Simulation summary

Task: estimate the PBEsol result for AlH2F in P4/mmm, no. 123 (remark: without LO-TO splitting).
Answer: maximum zone-center phonon frequency (no LO-TO splitting) 1954 1/cm